DFT-r2SCAN run on Hf3Pd5 (space group P4/mmm, #123), (110) surface, t_film = 4.8 Å finished: surface energy = 1.64 J/m2